monoclinic HfO2(001) after amination, with 3.8 bridging NH2 and 3.8 bridging OH per nm², etch step *Hf + *OH + HCl(g) + H2O(g) → *Hf-Cl + H2O(g) + H2O(g) (HCl turning OH into H2O, with H2O as the proton's relay), 1.06 nm² surface cell by r2SCAN+rVV10 (remark: not checked against measurements; a barrierless path may exist; other bonds change too; the surface is metastable, as it has a lower form) → reverse reaction barrier with the products still adsorbed 1.04 eV, highest overall barrier between any state and a later state, with the desorption step counted 2.71 eV
molecular N2 interstitial defect in amorphous GaZnO (Ga/Zn = 2/1), defect charge 0, in molecular form as N2, without metal–nitrogen bonding by DFT (r2SCAN) (remark: a learned potential made the glass) → N–N bond length 1.093 Å, highest harmonic wavenumber of the defect with the host atoms frozen 2412 cm-1, average Bader effective charge of the N in question -0.03 e